{"formula": "tetragonal AuTa", "sg": "P4/mmm", "xc": "r2SCAN meta-GGA", "heat of formation [eV/atom]": -0.04}
{"formula": "tetragonal Ag₄Au", "sg": "I4/m", "case": "at p = 5 GPa", "xc": "DFT (PBEsol)", "cell volume per atom [Å^3/atom]": 16.1}